DFT results

crystal  space group  case  functional  remark  net p spin on the atom (in its PAW sphere) [electrons]
alpha-alumina  R-3c, #167  substitutional platinum impurity at the aluminum site (Pt_Al), charge -2, spin 1/2, about C1 symmetry, nucleus: O with 3 Al at 1.79 to 1.88 Å and 1 Pt at 2.12 Å, 2.12 Å from the atom with the most spin  HSE06 hybrid DFT  this charge is never the stable one  0.067
B1 magnesium oxide  -  hydrogen-nitrogen pair (H_i–N_O), charge +1, spin 1/2, about Cs symmetry, nucleus: N with 1 H at 1.02 Å and 6 Mg at 2.17 to 2.30 Å, part of the defect and with the most spin  HSE06 hybrid DFT  -  0.487
monoclinic HfO2  P21/c  F on O's site next to Y on Hf's site, charge +1, spin 1/2, on the O site with 3 Hf at a mean 2.08 Å, about C1 symmetry, nucleus: O with 2 Hf at 2.13 to 2.15 Å and 1 Y at 2.40 Å, with the most spin  HSE06 hybrid DFT  -  0.604
alpha-gallium nitride  -  substitutional potassium impurity at the gallium site (K_Ga), charge 0, spin 1, about Cs symmetry, nucleus: N with 3 Ga at 1.94 to 1.96 Å and 1 K at 2.35 Å, with the most spin, mean of 2 alike  HSE06 hybrid DFT  -  0.549
baddeleyite (zirconia)  -  vacancy-strontium pair (V_O–Sr_Zr), charge +1, spin 1/2, on the O site with 3 Zr at a mean 2.09 Å, about C1 symmetry, nucleus: O with 4 Zr at 2.17 to 2.27 Å, 2.82 Å from the atom with the most spin  HSE06 hybrid DFT  this charge is never the stable one  0.017
ordered Hf0.5Zr0.5O2  Pc, #7  yttrium-scandium pair (Y_Hf–Sc_Hf), polar orthorhombic phase, Hf and Zr in alternate (001) planes, charge -1, spin 1/2, about C1 symmetry, nucleus: O with 1 Hf at 2.08 Å, 1 Sc at 2.19 Å, 1 Zr at 2.22 Å and 1 O at 2.33 Å, 2.33 Å from the atom with the most spin  HSE06 hybrid DFT  this charge is never the stable one  0.345
monoclinic gallium oxide  -  magnesium-aluminum pair (Mg_Ga–Al_Ga), charge 0, spin 1/2, on the Ga site with 6 O at a mean 2.00 Å and the Ga site with 6 O at a mean 2.00 Å, about C1 symmetry, nucleus: O with 3 Ga at 1.84 to 1.96 Å, 3.05 Å from the atom with the most spin  HSE06 hybrid DFT  -  0.018
wurtzite AlN  P63mc  Ge on Al's site next to a vacancy of N, charge -3, spin 1/2, about Cs symmetry, nucleus: N with 3 Al at 1.79 to 1.81 Å, 2.72 Å from the atom with the most spin, mean of 2 alike  HSE06 hybrid DFT  -  0.061